Computed values

## CoCuAl<sub>2</sub> intermetallic (space group P4/mmm)
PBEsol results
elastic stiffness constant C<sub>13</sub>: 135.7 GPa
elastic stiffness constant C<sub>33</sub>: 222.6 GPa
elastic stiffness constant C<sub>44</sub>: 125.4 GPa
orientationally averaged unscreened plasma frequency: 5.403 eV
ħω_p,ab: 5.814 eV
intraband plasma energy for polarisation parallel to the c axis: 4.468 eV

## ordered Ba<sub>0.25</sub>Sr<sub>0.75</sub>SnO<sub>3</sub> (space group P4/mmm)
PBEsol results
elastic stiffness constant C<sub>13</sub>: 82.43 GPa
elastic stiffness constant C<sub>33</sub>: 302.7 GPa
elastic stiffness constant C<sub>44</sub>: 85.27 GPa
Poisson's ratio (Hill): 0.248
polycrystalline longitudinal sound velocity: 6.566 km s⁻¹
polycrystalline transverse sound velocity: 3.802 km s⁻¹